1. Ti<sub>5</sub>NiGa<sub>4</sub> (P4/mmm, #123): PBEsol incompressibility 136 GPa
2. IrGaGe<sub>2</sub> (Cmcm, #63): MACE-MPA-0 (machine-learned potential) incompressibility 125 GPa
3. V12CoPd3 (Fm-3): MACE-MPA-0 (machine-learned potential) incompressibility 159 GPa
4. Mg<sub>3</sub>RhCu<sub>2</sub>In<sub>3</sub> (P-62m, #189): PBEsol incompressibility 73 GPa
5. SnC<sub>6</sub>Si (I-4, #82): PET-OMat-S (machine-learned potential) incompressibility 244 GPa
6. chalcopyrite AgAlS<sub>2</sub>: r²SCAN incompressibility 71 GPa
7. HfZrN<sub>2</sub> (P-6m2, #187): PBEsol incompressibility 271 GPa
8. Ba2TaO4 (I4/mmm): SevenNet-0 (machine-learned potential) incompressibility 80 GPa
9. CoCuInBi (Pmn2<sub>1</sub>, #31): r²SCAN incompressibility 100 GPa
10. Pd<sub>2</sub>Au<sub>3</sub>Sn<sub>2</sub> (C2/m, #12): PET-OMat-S (machine-learned potential) incompressibility 99 GPa
11. Ni2PtAgCu4 (Pmm2): SevenNet-l3i5 (machine-learned potential) incompressibility 150 GPa
12. MgCu<sub>2</sub>SnTe<sub>4</sub> (P-42m, #111): PET-OMAD-S (machine-learned potential) incompressibility 46 GPa
13. Tl<sub>2</sub>ZrSe<sub>3</sub> (P2<sub>1</sub>/m, #11): PET-OMAD-S (machine-learned potential) incompressibility 30 GPa
14. Sr<sub>3</sub>In<sub>2</sub>Sn<sub>2</sub> (Immm, #71): PET-MAD-S 1.6 (machine-learned potential) incompressibility 35 GPa
15. TaMo<sub>3</sub>CN (Imm2, #44): MACE-MPA-0 (machine-learned potential) incompressibility 231 GPa
16. TaV<sub>2</sub>Ni<sub>6</sub>Zn<sub>3</sub> (Cmmm, #65): PBEsol incompressibility 196 GPa
17. La<sub>4</sub>Cs<sub>4</sub>Se<sub>3</sub>STe<sub>4</sub> (R3m, #160): PET-OMAD-S (machine-learned potential) incompressibility 28 GPa
18. HfFeIrGa (F-43m, #216): PBEsol incompressibility 220 GPa
19. Ta<sub>3</sub>W<sub>5</sub> (Im-3m, #229): PET-MAD-S 1.6 (machine-learned potential) incompressibility 197 GPa
20. Zr2TiPt2NiGe3 (Imm2): PBEsol incompressibility 156 GPa
21. Nb<sub>3</sub>VCr<sub>2</sub>Co<sub>2</sub> (I4mm, #107): r²SCAN (remark: doubtful: a missing or small moment may come from starting with too little spin, or none) incompressibility 220 GPa
22. MgFeAlO4 (Imma): r²SCAN (remark: not the ground state) incompressibility 195 GPa
23. HfRu2Si2 (I4/mmm): PET-OMAD-S (machine-learned potential) incompressibility 194 GPa
24. Co<sub>3</sub>NiPt<sub>4</sub> (P1, #1): SevenNet-l3i5 (machine-learned potential) incompressibility 239 GPa